Simulation summary

## Si: the Si(001) surface with 2 B, 1 Si and 3 H added, structure 41ec40
PBEsol results
energy from the start: 0.73 eV

## Al2O3: α-Al2O3 with 1 C and 1 H added, and 1 Al and 2 O removed, in charge state +2, structure 6dd3cc
PBEsol results
energy from the start: -0.52 eV

## SiC: 4H-SiC with 1 C and 2 N added, structure b7c0a2
PBEsol results
energy from the start: 0.63 eV

## HfO2: monoclinic HfO2 with 1 C and 4 H added, in charge state +2, structure df7f60
DFT-r2SCAN results
energy from the start: -5.55 eV

## ZrO2: monoclinic ZrO2 with 1 Nb added, and 2 O and 1 Zr removed, in charge state +2, structure cc37c3
DFT-r2SCAN results
energy from the start: -0.33 eV

## AlN: AlN with 1 C, 1 Si and 2 H added, and 1 Al and 1 N removed, structure 51c46e
PBEsol results
energy from the start: -0.08 eV

## SiO2: α-quartz with 3 O added, in charge state −2, structure 66cfc3
PBEsol results
energy from the start: -0.79 eV

## GaN: GaN with 2 Ga and 1 Mg added, in charge state +2, structure 4e0b75
PBEsol results
energy from the start: -0.50 eV

## BN: monolayer hexagonal BN with 1 C and 1 O added, and 3 B removed, structure 621415
PBEsol results
energy from the start: 0.30 eV

## WSe2: monolayer WSe2 with 2 Nb added, and 1 Se and 2 W removed, structure 6375b6
PBEsol results
energy from the start: -3.61 eV

## InSe: monolayer InSe with 3 S added and 1 Se removed, structure a01e0b
PBEsol results
energy from the start: -1.97 eV